Computed values

r²SCAN run on CsNaPH in P3m1, Ge substituting for P, 25% Ge (remark: doubtful) finished: average nearest-neighbor distance at the doped site = 1.616 Å